a single Mo adatom on Rh(111) under 1.5% of biaxial tension
functional: DFT (PBEsol)
closest Rh separation at the energetically most favourable adsorption site: 2.28 Å
vertical adatom height in the most favourable adsorption site, referenced to the clean surface's outermost atom: 1.57 Å
q_Bader at the most stable adsorption site: 0.71 e
Hirshfeld spin moment (absolute value) of the adsorbed atom at its global-minimum adsorption site: 0.00 μB
E(hcp) − E(fcc): -0.220 eV

single Mo adatom on Rh(1 ML, pseudomorphic)/Ru(0001)
functional: r2SCAN+rVV10
remark: the added element's arrangement is assumed
closest Rh separation at the energetically most favourable adsorption site: 2.29 Å
vertical adatom height in the most favourable adsorption site, referenced to the clean surface's outermost atom: 1.66 Å
q_Bader at the most stable adsorption site: 0.73 e
Hirshfeld spin moment (absolute value) of the adsorbed atom at its global-minimum adsorption site: 0.00 μB
E(hcp) − E(fcc): -0.291 eV